Relaxed structures from a DFT study of CH2CH2I adsorbed on Ru(0001) precovered with 4.9 C2H5 per nm²

They can include metastable forms and reference structures, such as a clean host or a free molecule. Learned potentials proposed many of the starting structures, and made any amorphous part.

A slab (C10H25Ru64), relaxed in rev-vdW-DF2 with the first 32 atoms held:
99
Lattice="10.8425 0 0 -5.4212 9.3898 0 0 0 25" pbc="T T F"
Ru 0 1.565 6
Ru 2.711 1.565 6
Ru 5.421 1.565 6
Ru 8.132 1.565 6
Ru -1.355 3.912 6
Ru 1.355 3.912 6
Ru 4.066 3.912 6
Ru 6.777 3.912 6
Ru -2.711 6.26 6
Ru 0 6.26 6
Ru 2.711 6.26 6
Ru 5.421 6.26 6
Ru -4.066 8.607 6
Ru -1.355 8.607 6
Ru 1.355 8.607 6
Ru 4.066 8.607 6
Ru 1.355 0.783 8.138
Ru 4.066 0.783 8.138
Ru 6.777 0.783 8.138
Ru 9.487 0.783 8.138
Ru 0 3.13 8.138
Ru 2.711 3.13 8.138
Ru 5.421 3.13 8.138
Ru 8.132 3.13 8.138
Ru -1.355 5.477 8.138
Ru 1.355 5.477 8.138
Ru 4.066 5.477 8.138
Ru 6.777 5.477 8.138
Ru -2.711 7.825 8.138
Ru 0 7.825 8.138
Ru 2.711 7.825 8.138
Ru 5.421 7.825 8.138
Ru -1.328 3.907 10.247
Ru 1.36 3.907 10.233
Ru 5.427 6.264 10.246
Ru 0.007 1.581 10.257
Ru 2.726 1.569 10.281
Ru 5.438 1.555 10.261
Ru 8.121 1.567 10.283
Ru 4.078 3.909 10.275
Ru 6.778 3.901 10.268
Ru 0.006 6.246 10.274
Ru -2.706 6.274 10.281
Ru 2.715 6.256 10.268
Ru -4.061 8.594 10.275
Ru -1.361 8.618 10.273
Ru 1.365 8.626 10.261
Ru 4.08 8.598 10.27
Ru 1.361 0.781 12.342
Ru 4.046 0.816 12.321
Ru 9.489 0.764 12.316
Ru 2.665 3.139 12.302
Ru 8.153 3.142 12.323
Ru -1.364 5.47 12.348
Ru 4.086 5.458 12.338
Ru 6.787 5.528 12.309
Ru -2.693 7.84 12.327
Ru -0.011 7.818 12.319
Ru 2.698 7.817 12.321
Ru 6.733 0.821 12.4
Ru -0.022 3.189 12.378
Ru 5.377 3.202 12.381
Ru 1.366 5.553 12.369
Ru 5.453 7.904 12.37
C -1.195 3.782 14.095
C 1.387 6.898 14.061
H 2.278 7.655 14.146
C 5.435 9.239 14.074
H 9.923 0.522 14.206
H 0.876 0.609 14.23
H 8.561 3.392 14.212
C 4.896 4.316 14.233
H 4.164 5.217 14.242
H 0.477 7.598 14.201
H -1.345 4.915 14.269
C 6.286 0.966 14.536
H 6.762 5.479 14.563
H 5.466 0.25 14.733
H 5.852 1.959 14.72
H 4.284 3.567 14.769
C 6.087 4.755 15.086
H -0.555 2.177 15.428
C -0.496 3.272 15.371
H 0.568 3.539 15.374
H 6.707 3.893 15.372
H 2.254 5.429 15.444
C 1.459 6.188 15.424
H 4.653 7.653 15.368
H -4.422 7.844 15.421
C 5.469 8.391 15.359
H 2.514 9.174 15.412
C 7.417 0.746 15.541
H 8.18 1.534 15.463
H 0.506 5.69 15.637
H 5.765 5.271 16.01
H 1.647 6.911 16.239
H -0.966 3.681 16.285
H 5.374 9.023 16.261
H 7.028 0.769 16.577
